DFT results

Crystal & Space group & Case & Method & Remark & Result \\
\hline
cubic Fe$_{5}$Al$_{3}$ & No. 229 & - & r2SCAN meta-GGA & - & largest site-resolved magnetic moment 2.77 Bohr magnetons; saturation magnetization 1.41 T; absolute spin polarisation at the Fermi level 50 %; magnetic energy difference ΔE = E$_{other}$ − E$_{FM}$ (lowest-energy other order) 23 meV per magnetic atom \\
rock salt ZrN(100) slab & No. 225 & slab: large & r2SCAN meta-GGA & - & E$_{ads}$(H) from r2SCAN -0.284 eV \\
ZrGe3 & Cmcm & - & r2SCAN+rVV10 & - & formation enthalpy -0.41 eV per atom \\
In2MoO6 & P42/mnm & (110) surface & r2SCAN+rVV10 & - & semilocal EA 6.17 eV; IE (semilocal DFT) 7.52 eV \\
CdZn4Se4S & I-4 & (312) surface & r2SCAN+rVV10 & - & IE (semilocal DFT) 6.02 eV; semilocal EA 4.24 eV \\
tetragonal Y$_{4}$TiN$_{5}$ & No. 79 & - & r2SCANh & - & formation enthalpy -1.87 eV per atom \\
rhombohedral Gd$_{6}$WO$_{12}$ & No. 148 & - & r2SCAN+rVV10 & - & calculated density 8.27 g/cm³; energy above the lowest-energy combination of other phases -29 meV atom⁻¹; atomization energy per atom 7.16 eV per atom \\
triclinic Zr$_{15}$VO$_{32}$(1-22) slab & No. 1 & - & r2SCAN+U & with the H2O split & adsorption energy of H$_{2}$O at a cation site -1.47 eV; adsorption energy difference (CO minus H$_{2}$O) at a metal or metalloid cation site 1.01 eV \\